Simulation summary

At the r²SCAN level, Ta₂Br (C2/m) shows a cell volume per atom of 19.4 Å3/atom.
According to SevenNet-0 (machine-learned potential), Y₂Zr₃Al₃ (Amm2) has a cell volume per atom of 22.6 Å3/atom.